DFT results

When a Mn(110) slab (space group Fm-3m) (16.1 Å thick) is calculated with PET-OMat-S (machine-learned potential), the surface energy is 2.77 J/m².
We ran r²SCAN on the (11-20) surface of RbLi2H3 (rubidium lithium hydride) (space group P-3m1) (10.0 Å film) (remark: doubtful: it includes the strain energy of another functional's geometry) and found that its surface energy is -0.20 J/m².